Rh(C2H4) adsorbed on Rh(100) by rev-vdW-DF2 -> shortest bond between an Rh atom of the adsorbate and an Rh atom of the surface 2.53 Å, d_max(Rh-C) within the adsorbate 2.18 Å, intra-adsorbate C–H bond length 1.09 Å, C–C bond distance in the adsorbate 1.41 Å